Calculated properties

At the r2SCAN+rVV10 level, the neutral Vac_Ag defect in KAgSe (potassium silver selenide) (P4/nmm) (Ag-rich conditions) shows an energy of formation of 0.68 eV.
At the PBEsol level, Tc3CO (P-3m1) shows an average volume per atom of 11.8 A^3/atom.
According to r2SCAN+rVV10, Cs8Ga27As19 (R3) has a K0 of 53 GPa.
According to r2SCAN, TaRbTeO6 (Imma) has a magnetic moment per atom of 0.00 μB per atom.